Computed values

* non-crystalline In-Zn oxide of metal composition In:Zn = 1:1, In atom (neighbours O at 2.08, 2.10, 2.13, 2.17 and 2.21 Å; nearest metal In at 3.23 Å; 4.84 Å from the defect) at an O vacancy (charge +1; the missing O was bonded to 2 In and 1 Zn; nearest metals In at 2.0 Å, Zn at 2.1 Å, In at 2.3 Å, In at 3.1 Å and Zn at 3.8 Å): LAK on r²SCAN geometries (remark: not checked against measurements; a learned potential made the glass; it may ionize in a larger cell; the isotropic part lacks core polarization; this form is never the stable one in HSE06) ¹¹⁵In isotropic hyperfine coupling constant 50.1 MHz, weakest principal hyperfine coupling to the indium-115 nucleus 47.2 MHz, middle eigenvalue of the In-115 hyperfine matrix (ordered by magnitude) 48.2 MHz, principal value of A(¹¹⁵In) with the largest magnitude 54.9 MHz
* amorphous InGaZnO_x (In/Ga/Zn molar ratio 2/1/2), In atom (neighbours O at 2.10, 2.12, 2.17, 2.19 and 2.25 Å; nearest metal In at 3.24 Å; 2.22 Å from the defect) at an O vacancy (charge +1; the missing O was bonded to 2 In, 1 Ga and 1 Zn; nearest metals Zn at 1.9 Å, In at 2.2 Å, Ga at 2.4 Å, In at 2.6 Å and Zn at 3.1 Å): DFT (r2SCAN) (remark: not checked against measurements; a learned potential made the glass; it may ionize in a larger cell; this method's Ga and In couplings were 30 to 70% too small in two measured radicals; the isotropic part lacks core polarization; this form is never the stable one in HSE06) ¹¹⁵In isotropic hyperfine coupling constant 557 MHz, weakest principal hyperfine coupling to the indium-115 nucleus 545 MHz, middle eigenvalue of the In-115 hyperfine matrix (ordered by magnitude) 547 MHz, principal value of A(¹¹⁵In) with the largest magnitude 579 MHz
* amorphous InGaZnO_x (In/Ga/Zn molar ratio 5/1/3), In atom (neighbours O at 2.12, 2.12, 2.13, 2.18, 2.39 and 2.50 Å; nearest metal Zn at 3.01 Å; 5.82 Å from the defect) at an O vacancy holding one H (charge 0; as H on metal; the missing O was bonded to 2 In, 1 Ga and 1 Zn; nearest metals Ga at 2.0 Å, In at 2.1 Å, In at 2.2 Å, Zn at 2.4 Å and In at 3.4 Å): LAK on r²SCAN geometries (remark: not checked against measurements; a learned potential made the glass; the isotropic part lacks core polarization; this form is never the stable one in HSE06) ¹¹⁵In isotropic hyperfine coupling constant 27.0 MHz, weakest principal hyperfine coupling to the indium-115 nucleus 25.6 MHz, middle eigenvalue of the In-115 hyperfine matrix (ordered by magnitude) 25.7 MHz, principal value of A(¹¹⁵In) with the largest magnitude 29.6 MHz
* amorphous InGaZnO_x (In/Ga/Zn molar ratio 1/3/6), In atom (neighbours O at 2.06, 2.14, 2.16, 2.18 and 2.25 Å; nearest metal Zn at 3.04 Å; 5.19 Å from the defect) at an O vacancy holding one H (charge 0; as H on metal; the missing O was bonded to 1 Ga and 3 Zn; nearest metals Zn at 1.6 Å, Zn at 1.7 Å, Zn at 1.8 Å, Zn at 3.5 Å and Zn at 3.5 Å): LAK on r²SCAN geometries (remark: not checked against measurements; a learned potential made the glass; the isotropic part lacks core polarization; this form is never the stable one in HSE06) ¹¹⁵In isotropic hyperfine coupling constant 37.6 MHz, weakest principal hyperfine coupling to the indium-115 nucleus 35.4 MHz, middle eigenvalue of the In-115 hyperfine matrix (ordered by magnitude) 36.0 MHz, principal value of A(¹¹⁵In) with the largest magnitude 41.4 MHz
* amorphous InGaZnO_x (In/Ga/Zn molar ratio 2/3/1), In atom (neighbours O at 2.07, 2.09, 2.10, 2.14 and 2.39 Å; nearest metal Ga at 3.28 Å; 5.76 Å from the defect) at an O vacancy (charge +1; the missing O was bonded to 2 Ga and 1 Zn; nearest metals Ga at 1.8 Å, Zn at 2.1 Å, Ga at 2.2 Å, Zn at 2.8 Å and Ga at 3.2 Å): HSE06 on r²SCAN geometries (remark: not checked against measurements; a learned potential made the glass; it may ionize in a larger cell; this method's Ga and In couplings were 30 to 70% too small in two measured radicals; the isotropic part lacks core polarization; this form is never the stable one in HSE06) ¹¹⁵In isotropic hyperfine coupling constant 65.7 MHz, weakest principal hyperfine coupling to the indium-115 nucleus 64.5 MHz, middle eigenvalue of the In-115 hyperfine matrix (ordered by magnitude) 64.8 MHz, principal value of A(¹¹⁵In) with the largest magnitude 67.8 MHz
* amorphous InGaZnO_x (In/Ga/Zn molar ratio 1/1/2), metal with the most spin at an O vacancy holding one H (charge 0; with one electron trapped on metals): DFT (r2SCAN) (remark: not checked against measurements; a learned potential made the glass; this method's Ga and In couplings were 30 to 70% too small in two measured radicals; the isotropic part lacks core polarization; such forms are almost never the stable ones; most sites may ionize in a larger cell) isotropic ¹¹⁵In hyperfine coupling (mean over 9 sites where that is In) 3875 MHz, minimum isotropic ¹¹⁵In hyperfine coupling constant among 9 sites where that atom is In 1971 MHz, ¹¹⁵In isotropic hyperfine constant A<sub>iso</sub> (highest of the 9 sites at which that atom is In) 5841 MHz, scatter (1σ) of the isotropic ¹¹⁵In hyperfine coupling (over 9 sites where that is In) 1501 MHz
* amorphous InGaZnO4, In atom (neighbours O at 2.05, 2.15, 2.16, 2.21 and 2.39 Å; nearest metal Zn at 2.93 Å; 2.14 Å from the defect) at an O vacancy (charge +1; the missing O was bonded to 3 In and 1 Ga; nearest metals In at 2.0 Å, In at 2.1 Å, In at 2.4 Å, Ga at 2.4 Å and Ga at 2.9 Å): LAK on r²SCAN geometries (remark: not checked against measurements; a learned potential made the glass; the isotropic part lacks core polarization; this form is never the stable one in HSE06) ¹¹⁵In isotropic hyperfine coupling constant 298 MHz, weakest principal hyperfine coupling to the indium-115 nucleus 270 MHz, middle eigenvalue of the In-115 hyperfine matrix (ordered by magnitude) 272 MHz, principal value of A(¹¹⁵In) with the largest magnitude 352 MHz
* amorphous In-Zn oxide (In:Zn = 2:1), In atom (neighbours O at 2.08, 2.18, 2.22, 2.26 and 2.28 Å; nearest metal In at 3.01 Å; 1.88 Å from the defect) at an O vacancy (charge +1; the missing O was bonded to 3 In; nearest metals In at 1.5 Å, In at 1.9 Å, In at 3.4 Å, Zn at 3.5 Å and In at 3.5 Å): DFT (r2SCAN) (remark: not checked against measurements; a learned potential made the glass; it may ionize in a larger cell; this method's Ga and In couplings were 30 to 70% too small in two measured radicals; the isotropic part lacks core polarization; this form is never the stable one in HSE06) ¹¹⁵In isotropic hyperfine coupling constant 805 MHz, weakest principal hyperfine coupling to the indium-115 nucleus 763 MHz, middle eigenvalue of the In-115 hyperfine matrix (ordered by magnitude) 765 MHz, principal value of A(¹¹⁵In) with the largest magnitude 888 MHz
* non-crystalline In-Zn oxide of metal composition In:Zn = 1:2, In atom (neighbours O at 2.07, 2.08, 2.13 and 2.23 Å; nearest metal In at 2.86 Å; 4.76 Å from the defect) at an O vacancy (charge +1; the missing O was bonded to 2 In and 2 Zn; nearest metals Zn at 2.1 Å, Zn at 2.2 Å, In at 2.3 Å, In at 2.6 Å and Zn at 3.3 Å): DFT (r2SCAN) (remark: not checked against measurements; a learned potential made the glass; it may ionize in a larger cell; this method's Ga and In couplings were 30 to 70% too small in two measured radicals; the isotropic part lacks core polarization; this form is never the stable one in HSE06) ¹¹⁵In isotropic hyperfine coupling constant 1673 MHz, weakest principal hyperfine coupling to the indium-115 nucleus 1617 MHz, middle eigenvalue of the In-115 hyperfine matrix (ordered by magnitude) 1621 MHz, principal value of A(¹¹⁵In) with the largest magnitude 1780 MHz
* amorphous In-Ga-Zn oxide (In:Ga:Zn = 4:2:3), In atom (neighbours O at 2.05, 2.09, 2.12, 2.21 and 2.36 Å; nearest metal Ga at 3.34 Å; 2.26 Å from the defect) at an O vacancy (charge +1; the missing O was bonded to 3 In; nearest metals In at 1.9 Å, In at 2.2 Å, In at 2.3 Å, Ga at 3.0 Å and Zn at 3.1 Å): LAK on r²SCAN geometries (remark: not checked against measurements; a learned potential made the glass; it may ionize in a larger cell; the isotropic part lacks core polarization; this form is never the stable one in HSE06) ¹¹⁵In isotropic hyperfine coupling constant 245 MHz, weakest principal hyperfine coupling to the indium-115 nucleus 229 MHz, middle eigenvalue of the In-115 hyperfine matrix (ordered by magnitude) 232 MHz, principal value of A(¹¹⁵In) with the largest magnitude 275 MHz
* amorphous In-Ga-Zn oxide (In:Ga:Zn = 1:3:2), In atom (neighbours O at 2.09, 2.10, 2.12, 2.20 and 2.33 Å; nearest metal Zn at 2.90 Å; 4.74 Å from the defect) at an O vacancy (charge +1; the missing O was bonded to 2 Ga and 1 Zn; nearest metals Ga at 1.6 Å, Zn at 1.9 Å, Ga at 2.5 Å, Ga at 3.0 Å and In at 3.5 Å): DFT (r2SCAN) (remark: not checked against measurements; a learned potential made the glass; it may ionize in a larger cell; this method's Ga and In couplings were 30 to 70% too small in two measured radicals; the isotropic part lacks core polarization; this form is never the stable one in HSE06) ¹¹⁵In isotropic hyperfine coupling constant 377 MHz, weakest principal hyperfine coupling to the indium-115 nucleus 372 MHz, middle eigenvalue of the In-115 hyperfine matrix (ordered by magnitude) 373 MHz, principal value of A(¹¹⁵In) with the largest magnitude 386 MHz
* amorphous In-Ga-Zn oxide (In:Ga:Zn = 10:1:1), metal with the most spin at an O vacancy (charge +1): DFT (r2SCAN) (remark: not checked against measurements; a learned potential made the glass; this method's Ga and In couplings were 30 to 70% too small in two measured radicals; the isotropic part lacks core polarization; such forms are almost never the stable ones; some sites may ionize in a larger cell; some sites ionize in HSE06) isotropic ¹¹⁵In hyperfine coupling (mean over 6 sites where that is In) 2771 MHz, minimum isotropic ¹¹⁵In hyperfine coupling constant among 6 sites where that atom is In 1465 MHz, ¹¹⁵In isotropic hyperfine constant A<sub>iso</sub> (highest of the 6 sites at which that atom is In) 4510 MHz, scatter (1σ) of the isotropic ¹¹⁵In hyperfine coupling (over 6 sites where that is In) 1094 MHz, isotropic ¹¹⁵In hyperfine coupling (mean over the 3 sites where it's bonded to 3 O) 3605 MHz, isotropic ¹¹⁵In hyperfine coupling (mean over the 3 sites where it's bonded to 4 O) 1938 MHz